Calculations on Cu3SiO3 (space group Pmma) with r²SCAN yield a density ρ of 5.70 g/cc, a formation energy with respect to competing phases of 201 meV per atom, a cohesive energy Ec of 4.87 eV per atom and a DOS at the Fermi level of 0.17 per eV per atom. With r²SCAN, we obtain for the (110) surface of TiMn4Co8Si3 (space group Pm-3m) a γ_surf of 2.43 J/m2. Calculations on Hf3O5 (space group Cc) with r²SCAN (remark: the magnetic order is undecided) yield a net magnetic moment μ of 0.04 μB per atom. With r2SCAN+U, we obtain for BaLaCoRuO6 (space group R3) a maximum local magnetic moment of 2.58 μB, a spontaneous magnetization of 0.00 T and an energy advantage of parallel spin alignment over the best alternative arrangement of -29 meV per magnetic atom. Calculations on Cu2O(SeO3) (space group Cc) with r2SCAN+U yield a density ρ of 5.18 g/cc and a formation energy with respect to competing phases of 65 meV per atom. Calculations on Ba2SiP4 (space group I-42d) with diffusion Monte Carlo on cohesion (with LDA's fixed nodes, against r2SCAN) yield a DMC correction to the cohesive energy of -0.09 eV per atom. Calculations on Ti3Cu2Al (space group Fd-3m) with r²SCAN yield a maximum local magnetic moment of 0.69 μB, a spontaneous magnetization of 0.38 T, a magnitude of the spin polarisation P at the Fermi energy of 47 % and an energy advantage of parallel spin alignment over the best alternative arrangement of 13.5 meV per magnetic atom. With r²SCAN, we obtain for Ti15MnC15H (space group R-3m) a net magnetic moment μ of 0.09 μB per atom. With r2SCAN+rVV10, we obtain for SbB3O6 (space group C2) a volume per atom of 10.7 Å^3/atom. Calculations on Cr2PoTe2 (space group C2/c) with r²SCAN yield a maximum local magnetic moment of 3.44 μB, a spontaneous magnetization of 0.53 T, a magnitude of the spin polarisation P at the Fermi energy of 67 % and an energy advantage of parallel spin alignment over the best alternative arrangement of 39 meV per magnetic atom. With r²SCAN, we obtain for Mg3IrO5 (space group Pmmm) a net magnetic moment μ of 0.15 μB per atom. Calculations on LuCr2Ga4 (space group I4/mmm) with PBEsol yield a volume per atom of 14.7 Å^3/atom. With r2SCAN+rVV10, we obtain for Hg2Cd3Se5 (space group P3m1) a density ρ of 6.57 g/cc, a formation energy with respect to competing phases of 11 meV per atom, a cohesive energy Ec of 2.43 eV per atom and a DOS at the Fermi level of 0.00 per eV per atom. Calculations on Ta2MnNi6Ga3 (space group I4/mmm) with r²SCAN yield a volume per atom of 12.8 Å^3/atom. With r2SCAN+rVV10, we obtain for SmBiMoO5 (space group P-1) (remark: 4f moments left out) a maximum local magnetic moment of 0.10 μB, a spontaneous magnetization of 0.01 T, a magnitude of the spin polarisation P at the Fermi energy of 67 % and an energy advantage of parallel spin alignment over the best alternative arrangement of 8 meV per magnetic atom. Calculations on the (11-23) surface of SrCaAu2As2 (space group P-62m) with r2SCAN+rVV10 yield a γ_surf of 0.87 J/m2. Calculations on CaMn2GeN4 (space group P2_1/c) with r2SCAN+U yield a theoretical bandgap energy of 0.42 eV. With r²SCAN, we obtain for Mn3FeIr2 (space group Amm2) a formation energy with respect to competing phases of 59 meV per atom and a DOS at the Fermi level of 0.52 per eV per atom. Calculations on L21 Au2MnIn with r²SCAN yield a density ρ of 13.00 g/cc, a formation energy with respect to competing phases of 68 meV per atom, a cohesive energy Ec of 3.36 eV per atom and a DOS at the Fermi level of 0.36 per eV per atom. With r²SCAN, we obtain for BaW4O12 (space group Im-3m) a formation energy per atom of -2.45 eV per atom. Calculations on BN (space group P6_3/mmc) with r²SCAN yield a density ρ of 2.21 g/cc, a formation energy with respect to competing phases of -1220 meV per atom and a cohesive energy Ec of 6.87 eV per atom. As measured, it has a density of 2.25 g/cm³ (hexagonal, theoretical) and a cohesive energy of 6.6 eV per atom (hexagonal). With r²SCAN, we obtain for MgSiN2 (space group R-3m) a formation energy per atom of -1.08 eV per atom. Calculations on CrRu2Rh2 (space group Cmcm) with PBEsol+DMFT at 600 K with a fixed double counting yield a magnetic-ion PDOS normalized to the total DOS at the poorer DMFT gap edge (0 when the gap is absent or determined by a wide band) of 0.00 %. Calculations on Si3O4N2H2 (space group Cc) with r2SCAN+rVV10 yield a net magnetic moment μ of 0.00 μB per atom.